Computed values

formula & symmetry & system & method & remark & result \\
\hline
amorphous InGaZnO_x (In/Ga/Zn molar ratio 4/2/3) & - & O atom (bonded to 2 In, 1 Ga and 1 Zn; 3.92 Å from the defect) at interstitial H (charge +1; as a hydroxyl; nearest metals Zn at 2.3 Å, In at 2.6 Å, In at 2.6 Å, Zn at 2.6 Å and In at 3.0 Å) & r²SCAN & such values missed their lab check; a learned potential made the glass; the structure isn't a minimum in HSE06; includes a lasting rearrangement of the glass & ¹⁷O C_Q 3.33 MHz; EFG tensor asymmetry 0.65 \\
antipolar orthorhombic (Pbca) HfO2 with Zr on 25% of the cation sites, with the dopants filling adjacent cation planes in turn, normal to the polar phase's c axis & - & stress-free, Hf24Zr8O64 cell & LDA & - & pseudocubic short-axis length 4.958 angstrom; intermediate pseudocubic lattice parameter 5.009 angstrom; largest pseudocubic lattice parameter 5.185 angstrom \\
free pair of neutral arsenic and bromine atoms & - & lowest state found, head-on (180° c.m. scattering), c.m. energies & scalar-relativistic MP2 & not checked against measurements & internuclear separation at closest approach for E = 1 eV 1.797 angstrom; internuclear separation at closest approach for E = 3 eV 1.718 angstrom; internuclear separation at closest approach for E = 10 eV 1.558 angstrom; internuclear separation at closest approach for E = 30 eV 1.346 angstrom; internuclear separation at closest approach for E = 100 eV 1.069 angstrom; internuclear separation at closest approach for E = 300 eV 0.824 angstrom \\
anatase TiO$_{2}$:Sc,V (1 Sc and 1 V at Ti sites, 16-formula-unit cell) & - & most stable arrangement identified, P1 cell fully relaxed at 0 GPa & HSE06 on r2SCAN+rVV10 geometries & not checked against measurements & calculated energy band gap 3.44 eV \\
cubic Al$_{3}$Sc & No. 221 & Sc on Al's site at the superlattice intrinsic stacking fault on (111), fault vector 1/3[$\bar{1}$$\bar{1}$2] & RPBE on r2SCAN geometries & not checked against measurements & E$_{seg}$ at the site nearest the fault plane, negative for binding -0.092 eV; segregation energy at the lowest-energy site near the fault (negative = bound) -0.148 eV \\
gas-phase fragmentation reaction [Y(SiH$_{3}$)Cl$_{2}$]⁺ → [SiH$_{3}$]⁺ + YCl$_{2}$ & - & - & ωB97M-V//ωB97X-D3(BJ) & not checked against measurements & 0 K dissociation energy 2.21 eV \\
Cl atom elimination from V(CF$_{3}$)Cl$_{3}$ upon gas-phase electron capture to leave the V(CF$_{3}$)Cl$_{2}$⁻ anion & - & - & ωB97M-V//ωB97X-D3(BJ) & not checked against measurements; far from the other functionals & thermodynamic threshold energy at 0 K -0.11 eV \\
zinc-blende BP & No. 216 & substitutional Si impurity at the P site (Si$_{P}$), charge state -1, free-carrier scattering neglected, defect concentration 1 × 10²⁰ cm⁻³ & HSE06 (partly with r2SCAN force constants) + T-matrix and Boltzmann transport & the same calculation in r2SCAN missed its lab check on dopants that give free carriers; the change in the bonds probably reaches beyond the atoms calculated & avg. phonon-defect scattering rate (ΔIFC only, f = 1.5 THz) 0.0015 ns⁻¹; avg. phonon-defect scattering rate (ΔIFC only, f = 2 THz) 0.0047 ns⁻¹; avg. phonon-defect scattering rate (ΔIFC only, f = 3 THz) 0.024 ns⁻¹; avg. phonon-defect scattering rate (ΔIFC only, f = 4 THz) 0.088 ns⁻¹; avg. phonon-defect scattering rate (ΔIFC only, f = 6 THz) 1.1 ns⁻¹; avg. phonon-defect scattering rate (ΔIFC only, f = 8 THz) 9.4 ns⁻¹ \\
bare, unpassivated (0001) surface of the α polymorph of Al$_{2}$O$_{3}$ & - & N atom (in C6H18N3Zr; bonded to 2 C and Zr) of reacted ZrCp(NMe2)3 (split into C6H18N3Zr (on Al and O) and C5H5 (on Al)), coverage = 0.73/nm2 & r2SCAN ΔSCF on r2SCAN+rVV10 geometries & its lab check passed, but had no case like this; other products may be lower & nitrogen 1s ionisation energy referred to the adsorbate-free surface's vacuum level after calibration against a single measured line 402.94 eV \\
F⁻ loss from gaseous ZrF$_{4}$(thf) upon electron attachment to leave ZrF$_{3}$(thf) & - & thf: tetrahydrofuran & r2SCAN-D4//ωB97X-D3(BJ) & not checked against measurements & thermodynamic threshold energy at 0 K 3.46 eV \\
diamond cubic Si & Fd-3m & Fe on Si's site, in its lowest form at each charge & HSE & the spin is unsure & (1-/0) level relative to the valence band maximum 0.40 eV; pressure coefficient of the (0/-1) charge transition level with respect to the valence band edge 5 meV/GPa; shift per unit pressure of the (0/-1) trap depth measured from the conduction band edge, E$_{C}$ − E$_{T}$ -23 meV/GPa \\
clean Ru(0001) & - & reaction Hf(NMe2)4 → Hf(NMe2)3* + NMe2* (Hf(NMe2)4 = tetrakis(dimethylamido)hafnium) at a full inhibitor layer of iodoethane (bound by EtI → C2H4* + I* + ½ H2; 2.5 per nm²), 1.57 nm² periodic slab model & r2SCAN+rVV10 & not checked against measurements; from a constrained structure, not a true saddle; the inhibitors move aside, over an unknown barrier & energy of the transition state with respect to the separated reactants 0.98 eV; reaction barrier from the adsorbed state 1.99 eV; shift of the transition-state energy by the inhibitor, inhibited less uninhibited surface, each at its best site 4.18 eV \\
bixbyite In$_{2}$O$_{3}$ & No. 206 & F–Mg complex (F$_{O}$–Mg$_{In}$), charge +1, spin 1/2, on the In site with 6 O at a mean 2.18 Å, about C1 symmetry, nucleus: O with 2 In at 2.19 to 2.29 Å and 1 Mg at 2.22 Å, with the most spin & DD-PBE0 on HSE06 geometries & - & isotropic ¹⁷O HFCC -41.8 MHz; anisotropic part b of the ¹⁷O hyperfine interaction (A∥ = a$_{iso}$ + 2b) -119 MHz; ¹⁷O quadrupole coupling constant -14.0 MHz; Voronoi atomic spin population ρ 0.802 electrons \\
Cu$_{2}$O(100) with 5.6 bridging OH per 100 Å² (model for the native oxide on copper) & - & tetrakis(dimethylamido)hafnium adsorbed on a full inhibitor layer of 3-hexyne (bound by hexyne + H* → C6H11*; 2.8 per nm²), less one molecule per cell,, A = 1.43 nm², P = 10 Pa & transition-state theory on HSE06-D3(BJ)//r2SCAN+rVV10 & not checked against measurements; with estimated vibrations & log₁₀ of the equilibrium fractional surface coverage of the undissociated molecule at 250 °C, reactions excluded -7.5 \\
bare Mo(110) & - & reaction MoO2Cl2 → MoO2Cl2* (between the inhibitors) at a full inhibitor layer of ethanethiol (bound by EtSH → C2H5S* + ½ H2; 5.9 per nm²), less one molecule per cell,, 1.54 nm² cell & rev-vdW-DF2//r2SCAN+rVV10 & not checked against measurements; the top may be a constrained point on the way into the layer & energy of the transition state with respect to the separated reactants -0.82 eV \\
the gas-phase reaction NH3 + SiH(OSiH3)3 → H2 + Si(NH2)(OSiH3)3 & - & second reactant: a molecular model of a hydride; surface modeled: silica & PBE0-D3(BJ)//ωB97X-D3(BJ) & not checked against measurements & H(TS) − H(separated reactants) at 298 K on the singlet (S = 0) surface 123.3 kJ/mol \\
gas-phase dissociative ionization e⁻ + ZrEtCl3 → ZrEtCl2 + Cl⁺ + 2 e⁻ & - & - & r2SCAN-D4//ωB97X-D3(BJ) & not checked against measurements & thermodynamic threshold energy at 0 K 18.11 eV \\
solid Al2(tBu)4(N2H4)(N2H2) & - & molecular crystal, space group C2/c, 2 formula units per primitive cell & r2SCAN-D4//rev-vdW-DF2 & the same calculation in rev-vdW-DF2 missed its lab check on differences between like compounds & sublimation energy at 0 K without ZPE 184.2 kJ/mol; sublimation enthalpy at 298 K, estimated as the static lattice energy magnitude minus 2RT 179.2 kJ/mol; D4 dispersion correction to the static sublimation energy 83.9 kJ/mol \\
dissociation of SO$_{2}$F into SOF and O in the gas phase & - & - & CCSD(T)//ωB97X-D3(BJ) & not checked against measurements & bond dissociation energy at 0 K 3.62 eV \\
gaseous CuHF⁺ & - & singlet, rearranged, cation of: fluorohydridocopper & ωB97X-D3(BJ) & - & harmonic vibrational frequency of mode 1 of 3 (ascending order) 269 cm⁻¹; harmonic vibrational frequency of mode 2 of 3 (ascending order) 402 cm⁻¹; harmonic vibrational frequency of mode 3 of 3 (ascending order) 3952 cm⁻¹ \\
gas-phase dissociation TiCl(NMe2) → TiCl + NMe2 & - & - & CCSD(T)//ωB97X-D3(BJ) & not checked against measurements & bond dissociation energy at 0 K 3.83 eV \\
monoclinic ZrO$_{2}$ & - & substitutional K impurity at the Zr site (K$_{Zr}$) & HSE & the carriers may be the host's own; a charge may not be stable & most positive thermodynamically stable charge state 1 e \\
N_O in amorphous In-Ga-Zn-O (In:Ga:Zn = 1:2:1) & - & O site with nearest neighbors before doping at 1.84 and 1.93 Å (Ga), 2.10 Å (In) and 2.30 Å (Zn), E$_{C}$ − E$_{F}$ = 0, energies referred to ½N$_{2}$ and ½O$_{2}$ & DD-PBE0 & a learned potential made the glass; not checked against measurements, and a related check on crystals missed; one site in one model & E$_{f}$ (q = +1) 5.60 eV; E$_{f}$ (q = -1) 2.58 eV \\
a-In-Ga-O (cation ratio In:Ga = 3:1) & - & In atom (bonded to 5 O and 1 H; to 6 O without the defect; 2.07 Å from the defect) at an O vacancy holding two H (charge 0; as two H on metals; the missing O was bonded to 2 In and 2 Ga; nearest metals Ga at 2.1 Å, In at 2.1 Å, Ga at 2.2 Å, In at 2.5 Å and Ga at 3.3 Å) & LAK on r2SCAN geometries & such values missed their lab check, which had only other elements; a learned potential made the glass; the sign means little, as η is near 1 & nuclear quadrupole interaction constant C_Q(¹¹⁵In) -211 MHz \\
reaction In(OH)(g) + e⁻ → In(g) + OH⁺(g) + 2e⁻ & - & - & B2GP-PLYP-D3(BJ)//ωB97X-D3(BJ) & not checked against measurements & thermodynamic threshold energy at 0 K 16.97 eV \\
reaction Hf(N(CH3)2)* → Hf(CH3NCH2)* + H* on Hf/N-terminated HfN(100) & - & - & r2SCAN+rVV10//rev-vdW-DF2 & the same calculation in rev-vdW-DF2 missed its lab check; the program warned about an electronic state; the barrier may be too low, as DFT didn't follow the whole path & activation energy from the adsorbed reactant 0.58 eV \\
monoclinic Al$_{7}$BN$_{8}$ & No. 8 & substitutional W impurity at the Al site (W$_{Al}$), ordered-alloy cell, site 4b, N coordination number 4, mean interatomic distance to these N atoms 1.90 Å & DD-RSH-CAM & spin-orbit coupling matters here, and is left out; less sure for a partly filled d or f shell & (2+/3+) level relative to the valence band maximum 2.63 eV; (2+/3+) level's depth below the conduction band minimum 3.28 eV; (1+/2+) level relative to the valence band maximum 3.19 eV; (1+/2+) level's depth below the conduction band minimum 2.72 eV; (0/1+) level relative to the valence band maximum 4.06 eV; (0/1+) level's depth below the conduction band minimum 1.85 eV \\
AsH$_{3}$ on a (2×1)-O overlayer at threefold hollows on W(110), θ_O = 1/2 ML & - & coverage 0.88 per nm², reacted: split into AsH2 (on W) and H (on W), 1 As-H bond opened & vdW-DF2 & not checked against measurements; other products may be lower & ΔE$_{ads}$, reactive, from the gas phase (exothermic < 0) -0.74 eV \\
otherwise H-covered 4H-SiC(000-1) & - & reaction SiCl3CH3(g) → SiCl2CH3* + Cl* (dissociative adsorption) at two neighbouring top atoms (bare C and bare C), 0.98 nm² cell & transition-state theory on rev-vdW-DF2//r2SCAN+rVV10 & r2SCAN+rVV10 missed its lab check on barriers; a spin crossing wasn't calculated & log₁₀ of the rate of crossing the barrier from the gas, per free site, in s⁻¹, at p = 1 Torr and T = 1100 °C -0.3; log₁₀ of the rate of crossing the barrier from the gas, per free site, in s⁻¹, at p = 1 Torr and T = 1350 °C 0.0; log₁₀ of the rate of crossing the barrier from the gas, per free site, in s⁻¹, at p = 1 Torr and T = 1600 °C 0.3; log10(k/s⁻¹) from the adsorbed state at 1100 °C 9.1; log10(k/s⁻¹) from the adsorbed state at 1350 °C 9.5 \\
non-crystalline SiBCN with 8 atom % H (represented by Si$_{28}$B$_{24}$N$_{54}$C$_{8}$H$_{10}$) & - & one CO2 molecule, site of lowest insertion energy in one supercell, nearest atom of the unperturbed glass 2.78 Å from its center, tightest contact O–H 2.21 Å & r2SCAN on r2SCAN+rVV10 geometries & not checked against measurements; the glass is a bond-switching model; for the intact gas, which may also react with the glass & solution energy (relative to the free gas, negative if bound) -0.20 eV \\
gas-phase reaction GaCl2(OAc) → GaCl2 + OAc & - & - & a collision-limit estimate on PBE0-D3(BJ) & not checked against measurements & upper-limit estimate of log10(k$_{∞}$ / s⁻¹) at T = 200 °C -27.1; upper-limit estimate of log10(k$_{∞}$ / s⁻¹) at T = 300 °C -19.0; upper-limit estimate of log10(k$_{∞}$ / s⁻¹) at T = 400 °C -13.3 \\
polar o-phase (Pca21) HfO$_{2}$ (111) film with 5 layers of metal ions and vacuum on both sides & - & c-axis polarization, substitution of 2 F for one O on both sides of the slab (2 per side, cell area 45 Å²) & r2SCAN+rVV10 & not checked against measurements; includes the effect of the field from its faces' net charge; it may have no barrier to the lower form; only metastable & surface excess stress per side of the slab, parallel to the 7.11 Å cell axis (negative if compressive) 0.82 N/m; half the slab's total excess 2D stress perpendicular to the 7.11 Å lattice vector (tensile positive) 0.91 N/m; magnitude of the excess shear stress per face along the 7.11 Å cell edge 0.18 N/m \\